Calculated properties

According to SevenNet-0 (machine-learned potential), Y3CoAl3Si2 in P-62m, #189 ([0001], [1-100] shear strain component = +4.5%) has an energy relative to the unstrained cell of 4.523 meV/atom and a shear stress of 1.722 GPa.
According to rev-vdW-DF2, alpha-N in Pa-3 (-2.4% uniaxial strain along [110]) has an energy relative to the unstrained cell of -0.068 meV/atom and a uniaxial stress, positive in tension of 0.011 GPa.
According to PET-OMat-S (machine-learned potential), Ca7Bi3O2 in I4/mmm, #139 ((001)-plane biaxial strain: +2.4%, cell clamped out of plane) has an energy relative to the unstrained cell of 9.296 meV/atom and a mean in-plane stress, positive in tension of 2.284 GPa.
At the PET-OMat-S+D3(BJ) (machine-learned potential) level, GdAgOSe in P4/nmm, #129 (biaxially strained by +4.5% in the (001) plane) shows an energy relative to the unstrained cell of 29.58 meV/atom and a mean in-plane stress, positive in tension of 5.267 GPa.
At the EAM (force field) level, Zr3Co2Cu in P4/mmm, #123 (biaxially strained by +1% in the (001) plane) shows an energy relative to the unstrained cell of 1.060 meV/atom and a mean in-plane stress, positive in tension of 0.967 GPa.
At the r2SCAN meta-GGA level, Si5Ge6C in P3m1, #156 (-1.5% [0001] uniaxial strain) shows an energy relative to the unstrained cell of 2.792 meV/atom and a uniaxial stress, positive in tension of -2.941 GPa.
At the rev-vdW-DF2 level, ordered Sn0.5Ge0.5Bi2Te4 in Cm, #8 (under uniaxial strain of +3% in the [010] direction, other dimensions fixed) shows an energy relative to the unstrained cell of 5.958 meV/atom and a uniaxial stress, positive in tension of 1.900 GPa.
At the GGA-PBEsol level, magnesium orthotitanate (Mg2TiO4) in Imma, #74 (biaxially strained by -0.8% in the (010) plane) shows an energy relative to the unstrained cell of 1.342 meV/atom and a mean in-plane stress, positive in tension of -2.236 GPa.
At the PET-OMAD-S (machine-learned potential) level, pyrite-type GeN2 ((001)-plane biaxial strain: +1%, cell clamped out of plane) shows an energy relative to the unstrained cell of 3.152 meV/atom and a mean in-plane stress, positive in tension of 5.893 GPa.
According to MACE-MPA-0 (machine-learned potential), niobium dioxide (NbO2) in I41/amd, #141 (biaxially strained by +3% in the (001) plane) has an energy relative to the unstrained cell of 28.78 meV/atom and a mean in-plane stress, positive in tension of 10.89 GPa.
At the EAM (force field) level, B2 W0.5Mo0.5 ((001)-plane biaxial strain: +2%, cell clamped out of plane) shows an energy relative to the unstrained cell of 27.19 meV/atom and a mean in-plane stress, positive in tension of 13.33 GPa.
According to PET-OMAD-S (machine-learned potential), zirconium germanate (ZrGeO4) in P4/nbm, #125 (biaxially strained by -1% in the (001) plane) has an energy relative to the unstrained cell of 2.729 meV/atom and a mean in-plane stress, positive in tension of -4.330 GPa.
According to PET-OMat-S (machine-learned potential), C15b MgYNi4 (-1% [110] uniaxial strain) has an energy relative to the unstrained cell of 0.745 meV/atom and a uniaxial stress, positive in tension of -1.680 GPa.
According to PET-OMAD-S (machine-learned potential), β-Y2NCl3 (-1.2% [010] uniaxial strain) has an energy relative to the unstrained cell of 0.839 meV/atom and a uniaxial stress, positive in tension of -1.020 GPa.
According to PET-MAD-S 1.6 (machine-learned potential), NbS in P-6m2 (+2% biaxial strain in the (10-10) plane) has an energy relative to the unstrained cell of 10.87 meV/atom and a mean in-plane stress, positive in tension of 5.301 GPa.
According to GGA-PBEsol, Ga3Al3As2Sb4 in P3m1, #156 (biaxially strained by -2.4% in the (10-10) plane) has an energy relative to the unstrained cell of 11.74 meV/atom and a mean in-plane stress, positive in tension of -2.849 GPa.
According to SevenNet-0 (machine-learned potential), Al2B6N5P3 in P3m1 (-2% uniaxial strain along [1-100]) has an energy relative to the unstrained cell of 1.842 meV/atom and a uniaxial stress, positive in tension of -3.655 GPa.
At the GGA-PBEsol level, B-tantala (-3% [100] uniaxial strain) shows an energy relative to the unstrained cell of 9.112 meV/atom and a uniaxial stress, positive in tension of -7.866 GPa.
According to EAM (force field), hcp Al in P63/mmc (-0.8% uniaxial strain along [0001]) has an energy relative to the unstrained cell of 0.150 meV/atom and a uniaxial stress, positive in tension of -0.349 GPa.
At the MACE-MPA-0 (machine-learned potential) level, Pb3Mg2Se5 in R-3m, #166 (biaxially strained by +2% in the (11-20) plane) shows an energy relative to the unstrained cell of 5.123 meV/atom and a mean in-plane stress, positive in tension of 1.521 GPa.
According to r2SCAN meta-GGA, PdCu8 in I4/mmm, #139 (+1.2% [001] uniaxial strain) has an energy relative to the unstrained cell of 0.277 meV/atom and a uniaxial stress, positive in tension of 1.005 GPa.
At the PET-OMat-S (machine-learned potential) level, CsGaSe3 in Cc, #9 ([100], [010] shear strain component = +3%) shows an energy relative to the unstrained cell of 0.323 meV/atom and a shear stress of 0.117 GPa.
At the PET-MAD-S 1.6 (machine-learned potential) level, ordered CuBS1.5Se0.5 in Pc, #7 (+1.5% [100] uniaxial strain) shows an energy relative to the unstrained cell of 1.518 meV/atom and a uniaxial stress, positive in tension of 2.275 GPa.
At the PET-OMAD-S (machine-learned potential) level, Ga4Al3P6As in R3m, #160 (biaxially strained by -0.5% in the (10-10) plane) shows an energy relative to the unstrained cell of 0.508 meV/atom and a mean in-plane stress, positive in tension of -0.788 GPa.